Calculated properties

In3GaP4 in Amm2 by PBEsol -> bulk modulus 70 GPa
BaNa2S2 in P-3m1, neutral Na vacancy, 30-atom cell by PBE (remark: doubtful) -> net spin moment of the cell 0.301 μB, largest spin moment on one atom 0.023 μB
In4Au in #68 by PBE -> energy of formation -0.13 eV/atom
V4TiSi3 in #140, (101) facet, thickness t = 8.5 Å by PBE -> density of states within about 0.2 eV of the Fermi level 0.847 states/eV per atom
Al3InAs3Sb in #8 by PBEsol -> longitudinal speed of sound in a polycrystal 4.901 km/s, transverse speed of sound in a polycrystal 2.728 km/s, elastic Debye temperature 307.1 K
Al2YN3 in #164, Ti(Al), on 1 of 8 sublattice sites by PBE -> theoretical widest gap near the Fermi level 0.319 eV, theoretical gap between filled and empty levels 0.000 eV
AlLaH6 in #166, (11-20) facet, thickness t = 6.4 Å by PBE -> electron affinity 2.92 eV
2H AlCu3 martensite, (100) facet, thickness t = 8.3 Å by r2SCAN -> surface energy 1.49 J/m2
3C-SiC in #216, (110) facet, slab thickness 7.7 Å, H-passivated by HSE06@PBE -> ionization energy 5.71 eV
GeSi3O8 in #10, neutral Vac(O) (site 3 of 4), vs. pure elements, 48 atoms/cell by TPSS (remark: doubtful: it includes the strain energy of another functional's geometry) -> defect formation energy 6.60 eV
CuNiCoMo in #119, (100) facet, thickness t = 7.2 Å by AM05 -> work function 4.33 eV
H2Cd2O2BrCl in #156, (11-20) facet, thickness t = 9.2 Å by SevenNet-0+D3(BJ) (machine-learned potential) -> surface energy 0.49 J/m2